Computed values

An O atom (bonded to 3 Ga; 3.04 Å from the defect) at interstitial H (charge -1; as a hydroxyl; nearest metals Ga at 2.2 Å, In at 2.6 Å, Ga at 2.8 Å, Ga at 2.8 Å and Ga at 3.1 Å) in a-In-Ga-O (cation ratio In:Ga = 1:5) was studied in r2SCAN meta-GGA (remark: such values missed their lab check; a learned potential made the glass; metals trap two of the electrons, and in HSE06 such forms are almost never as stable as charge +1; includes a lasting rearrangement of the glass), where its ¹⁷O NMR quadrupolar coupling parameter C_Q equals 4.66 MHz and its EFG asymmetry parameter η equals 0.57.
An O atom (bonded to 2 Ga and 1 Zn; 3.04 Å from the defect) (the higher in coupling of 2 such) at an O vacancy with one H 2.9 Å away (charge -1; as H on metal; the missing O was bonded to 3 Ga; the metals nearest to the vacant site are Ga at 1.5 Å, Ga at 1.6 Å, Ga at 2.1 Å, Ga at 3.1 Å and Ga at 3.5 Å) in a-Ga-Zn-O (cation ratio Ga:Zn = 5:1) was studied in r2SCAN meta-GGA (remark: such values missed their lab check; a learned potential made the glass; metals trap two of the electrons), where its ¹⁷O NMR quadrupolar coupling parameter C_Q equals 5.88 MHz and its EFG asymmetry parameter η equals 0.56.
An O atom (bonded to 1 Ga and 3 Zn; to 1 Ga and 2 Zn without the defect; 3.44 Å from the defect) at interstitial H (charge +1; as a hydroxyl; nearest metals Zn at 2.4 Å, Zn at 2.4 Å, Zn at 2.5 Å, Zn at 2.7 Å and In at 2.7 Å) in amorphous In-Ga-Zn oxide (In:Ga:Zn = 1:1:4) was studied in HSE06 on r2SCAN geometries (remark: such values missed their lab check; a learned potential made the glass), where its ¹⁷O NMR quadrupolar coupling parameter C_Q equals 1.70 MHz.
An O atom (bonded to 1 In and 2 Ga at 1.85 to 2.22 Å) in a-In-Ga-O (cation ratio In:Ga = 1:2) (defect-free, quenched sample 4) was studied in r2SCAN meta-GGA (remark: such values missed their lab check; a learned potential made the glass), where its ¹⁷O NMR quadrupolar coupling parameter C_Q equals 5.58 MHz and its EFG asymmetry parameter η equals 0.55.
An O atom (bonded to 2 In and 1 Ga; 3.75 Å from the defect) at an O vacancy holding one H (charge -1; as H on metal; the missing O was bonded to 2 In and 1 Ga; nearest metals In at 2.0 Å, In at 2.1 Å, Ga at 2.1 Å, Zn at 2.7 Å and Zn at 3.2 Å) in amorphous In-Ga-Zn oxide (In:Ga:Zn = 2:1:1) was studied in LAK on r2SCAN geometries (remark: such values missed their lab check; a learned potential made the glass; it may ionize in a larger cell; metals trap two of the electrons, and in HSE06 such forms are almost never as stable as charge +1), where its ¹⁷O NMR quadrupolar coupling parameter C_Q equals 4.63 MHz.
Within r2SCAN meta-GGA, an O atom (bonded to 1 Ga and 3 Zn; 3.46 Å from the defect) at an O vacancy with one H 2.2 Å away (charge -1; as H on metal; the missing O was bonded to 1 Ga and 3 Zn; the metals nearest to the vacant site are Zn at 1.5 Å, Zn at 1.9 Å, Zn at 2.1 Å, Ga at 2.3 Å and Ga at 3.4 Å) in a-Ga-Zn-O (cation ratio Ga:Zn = 1:1) (remark: such values missed their lab check; a learned potential made the glass; the structure isn't a minimum in HSE06; metals trap two of the electrons; the sign means little, as η is near 1) is found to have a ¹⁷O NMR quadrupolar coupling parameter C_Q of -3.69 MHz and an EFG asymmetry parameter η of 0.93.
Within LAK on r2SCAN geometries, an O atom (bonded to 3 In and 1 Zn; 3.26 Å from the defect) at an O vacancy holding one H (charge +1; as H on metal; the missing O was bonded to 3 In; nearest metals In at 2.0 Å, In at 2.3 Å, In at 3.4 Å, In at 3.6 Å and In at 3.8 Å) in a-In-Zn-O (cation ratio In:Zn = 2:1) (remark: such values missed their lab check; a learned potential made the glass) is found to have a ¹⁷O NMR quadrupolar coupling parameter C_Q of 1.99 MHz.
An O atom (bonded to 2 In and 2 Zn; 3.63 Å from the defect) at an O vacancy (charge 0; the missing O was bonded to 1 In and 3 Zn; nearest metals In at 1.5 Å, Zn at 1.9 Å, Zn at 2.2 Å, Zn at 2.9 Å and Zn at 3.3 Å) in a-In-Zn-O (cation ratio In:Zn = 1:1) was studied in LAK on r2SCAN geometries (remark: such values missed their lab check; a learned potential made the glass), where its ¹⁷O NMR quadrupolar coupling parameter C_Q equals -1.10 MHz.
An O atom (bonded to 3 In and 1 Ga; 2.71 Å from the defect) at interstitial H (charge -1; as H on metal; nearest metals Ga at 1.7 Å, In at 2.2 Å, In at 2.8 Å, Ga at 2.9 Å and Ga at 3.1 Å) in a-In-Ga-O (cation ratio In:Ga = 2:1) was studied in r2SCAN meta-GGA (remark: such values missed their lab check; a learned potential made the glass; the structure isn't a minimum in HSE06; usually not the lowest form at this charge), where its ¹⁷O NMR quadrupolar coupling parameter C_Q equals -3.19 MHz and its EFG asymmetry parameter η equals 0.67.
An O atom (bonded to 4 In; 2.78 Å from the defect) at an O vacancy with one H 2.1 Å away (charge -1; as H on metal; the missing O was bonded to 1 In and 3 Zn; the metals nearest to the vacant site are Zn at 1.6 Å, Zn at 1.9 Å, In at 2.0 Å, Zn at 2.7 Å and Zn at 3.3 Å) in amorphous In-Ga-Zn oxide (In:Ga:Zn = 3:1:1) was studied in LAK on r2SCAN geometries (remark: such values missed their lab check; a learned potential made the glass; it may ionize in a larger cell; metals trap two of the electrons, and in HSE06 such forms are almost never as stable as charge +1), where its ¹⁷O NMR quadrupolar coupling parameter C_Q equals -2.85 MHz.
An O atom (bonded to 1 In and 2 Ga; 3.28 Å from the defect) at an O vacancy holding one H (charge -1; as H on metal; the missing O was bonded to 3 Ga; nearest metals Ga at 1.6 Å, Ga at 1.7 Å, Ga at 2.1 Å, Ga at 3.4 Å and Ga at 3.5 Å) in amorphous In-Ga-Zn oxide (In:Ga:Zn = 1:4:1) was studied in HSE06 on r2SCAN geometries (remark: such values missed their lab check; a learned potential made the glass; metals trap two of the electrons, and in HSE06 such forms are almost never as stable as charge +1), where its ¹⁷O NMR quadrupolar coupling parameter C_Q equals 5.58 MHz.
Within r2SCAN meta-GGA, an O atom (bonded to 1 Ga and 2 Zn; 2.43 Å from the defect) at an O vacancy (charge +2; the missing O was bonded to 1 Ga and 2 Zn; nearest metals Zn at 2.1 Å, Zn at 2.1 Å, Ga at 2.5 Å, Zn at 2.9 Å and Zn at 3.3 Å) in amorphous Ga-Zn oxide (Ga:Zn = 1:2) (remark: such values missed their lab check; a learned potential made the glass; includes a lasting rearrangement of the glass) is found to have a ¹⁷O NMR quadrupolar coupling parameter C_Q of 4.75 MHz and an EFG asymmetry parameter η of 0.12.
An O atom (bonded to 2 In and 1 Zn; 2.88 Å from the defect) at an O vacancy holding one H (charge -1; as H on metal; the missing O was bonded to 4 In; nearest metals In at 1.8 Å, In at 2.1 Å, In at 2.5 Å, In at 2.5 Å and Ga at 3.4 Å) in amorphous In-Ga-Zn oxide (In:Ga:Zn = 4:1:1) was studied in LAK on r2SCAN geometries (remark: such values missed their lab check; a learned potential made the glass; it may ionize in a larger cell; metals trap two of the electrons, and in HSE06 such forms are almost never as stable as charge +1), where its ¹⁷O NMR quadrupolar coupling parameter C_Q equals 4.25 MHz.
An O atom (bonded to 1 In, 1 Ga and 1 Zn at 1.86 to 2.10 Å) in amorphous multicomponent oxide with In, Ga and Zn cations in a mole ratio of 2:3:1 (defect-free, quenched sample 8) was studied in r2SCAN meta-GGA (remark: such values missed their lab check; a learned potential made the glass), where its ¹⁷O NMR quadrupolar coupling parameter C_Q equals 4.64 MHz and its EFG asymmetry parameter η equals 0.81.
An O atom (of a hydroxyl; neighbours Ga at 1.89 Å (which has 4 O), Zn at 2.03 Å (4 O), Zn at 2.13 Å (5 O); H at 1.018 Å; 1.02 Å from the defect) at interstitial H (charge +1; as a hydroxyl; nearest metals Ga at 2.2 Å, Zn at 2.4 Å, Zn at 2.4 Å, Zn at 2.5 Å and In at 2.7 Å) in InGaZnO4 (amorphous, quench rate = 3 K/ps) was studied in HSE06 on r2SCAN geometries (remark: such values missed their lab check; a learned potential made the glass; the sign means little, as η is near 1), where its ¹⁷O NMR quadrupolar coupling parameter C_Q equals 3.88 MHz and its EFG asymmetry parameter η equals 0.87.
An O atom (bonded to 2 In and 1 Zn at 1.89 to 2.08 Å) in amorphous multicomponent oxide with In, Ga and Zn cations in a mole ratio of 2:1:3 (defect-free, quenched sample 6) was studied in HSE06 on r2SCAN geometries (remark: such values missed their lab check; a learned potential made the glass), where its ¹⁷O NMR quadrupolar coupling parameter C_Q equals 5.04 MHz.